- Ba2CaTcO6 (I4/m): WC (remark: doubtful: it includes the strain energy of another functional's geometry) heat of formation -2.52 eV/atom
- Nb-W-Mo compound Nb4W2Mo3 (P-3m1, #164): PET-OMat-S (machine-learned potential) heat of formation -0.07 eV/atom
- Li-Cu compound LiCu8 (I4/mmm, #139): DFT (PBEsol) heat of formation -0.01 eV/atom
- Ta4Ir5P5 (I-4): r2SCAN meta-GGA heat of formation -0.59 eV/atom
- C4H7N3S2 (P21/c, #14): rMS-RPBEl (remark: doubtful: it includes the strain energy of another functional's geometry) heat of formation 0.08 eV/atom
- W6PtAl (P4/mmm): r2SCAN meta-GGA heat of formation 0.05 eV/atom
- Mg-Mn-Pt compound Mg5MnPt6 (Immm, #71): r2SCAN+rVV10 (remark: not the ground state; doubtful: it includes the strain energy of another functional's geometry) heat of formation -0.85 eV/atom
- Pt-Co-Al compound PtCoAl (C2/m, #12): r2SCAN meta-GGA (remark: doubtful) heat of formation -0.63 eV/atom